First-principles data

amorphous SiO2 with 4.1 OH per nm², reaction O-[C3H9Si]* + Hf(OtBu)4 → O-Hf(OtBu)3* + [C3H9Si]OtBu (Hf(OtBu)4 = tetrakis(tert-butoxo)hafnium) at a full inhibitor layer of (dimethylamino)trimethylsilane (bound by SiMe3(NMe2) + H* → SiC3H9* + C2H7N; 2.8 per nm²), less one molecule per cell,, 1.45 nm² cell, gas at 10 Pa by transition-state theory on r2SCAN+rVV10 (remark: not checked against measurements; one patch of a glass that a learned potential made; the slab has a lower form; with estimated vibrations) -> log10 A (s⁻¹), reaction from the adsorbed state, 250 °C 10.7, common logarithm of the forward reaction rate coefficient (per second, from the adsorbed state) at 250 °C -17.5
clean W(110) surface, reaction Mo(NtBu)2(NMe2)2 → Mo(NtBu)2(NMe2)* + NMe2* (Mo(NtBu)2(NMe2)2 = bis(tert-butylimido)bis(dimethylamido)molybdenum) at a full inhibitor layer of (dimethylamino)trimethylsilane (bound by SiMe3(NMe2) → SiC5H14N* + ½ H2; 2.0 per nm²), 1.48 nm² cell, gas at 10 Pa by transition-state theory on r2SCAN+rVV10 (remark: not checked against measurements; an unconfirmed saddle; the inhibitors move aside, over an unknown barrier; with estimated vibrations) -> log10 A (s⁻¹), reaction from the adsorbed state, 250 °C 9.3, common logarithm of the forward reaction rate coefficient (per second, from the adsorbed state) at 250 °C -14.7
clean Ru(0001) surface, reaction [C2H3O2]* + Hf(OtBu)4 → OtBu* + [C2H3O2]Hf(OtBu)3* (Hf(OtBu)4 = tetrakis(tert-butoxo)hafnium) at a full inhibitor layer of acetic acid (bound by AcOH → C2H3O2* + ½ H2; 7.6 per nm²), 1.57 nm² cell, gas at 10 Pa by transition-state theory on r2SCAN+rVV10 (remark: not checked against measurements; a surface atom is drawn up, over an unknown barrier; from a constrained structure, not a true saddle; with estimated vibrations) -> log10 A (s⁻¹), reaction from the adsorbed state, 250 °C 11.8, common logarithm of the forward reaction rate coefficient (per second, from the adsorbed state) at 250 °C -53.8